Computed values

According to r²SCAN, ZrCo4Rh (F-43m) has a ΔEf of -0.25 eV per atom. According to r²SCAN, WCoRu2 (P4/mmm) has a ΔEf of 0.05 eV per atom. According to r²SCAN, YPtP (P63/mmc) has a ΔEf of -1.52 eV per atom. At the r²SCAN level, Ir3 Rh5 (Pmm2) shows a ΔEf of -0.02 eV per atom. According to r²SCAN, Ru1 Si2 Zr2 (C2/m) has a ΔEf of -0.97 eV per atom. At the r²SCAN level, Al1 Ta1 Zn1 (Amm2) shows a ΔEf of -0.32 eV per atom. According to r²SCAN, ScRhO3 (Cmcm) has a ΔEf of -2.33 eV per atom. At the r²SCAN+rVV10 level, Na2(OH)F (P21/m) shows a ΔEf of -2.02 eV per atom. According to r²SCAN, SrMg4Cu2 (P42/mnm) has a ΔEf of -0.07 eV per atom. According to r²SCAN, Ba3 O6 P1 (Cm) has a ΔEf of -2.80 eV per atom. At the r²SCAN level, Mn1 Pd11 (Immm) shows a ΔEf of -0.13 eV per atom. According to r²SCAN, ZrNi2Ge3 (I4/mmm) has a ΔEf of -0.49 eV per atom. According to r²SCAN, Ga1 Rh2 Zn1 (P4/mmm) has a ΔEf of -0.66 eV per atom. According to r²SCAN+rVV10, C20H8Cl2N4O4 (P2_1/c) has a ΔEf of -0.16 eV per atom. According to r²SCAN+rVV10, C22H36N4O12 (P-1) has a ΔEf of -0.44 eV per atom. According to r²SCAN+rVV10, CH4AgClN2S (Pbca) has a ΔEf of -0.37 eV per atom.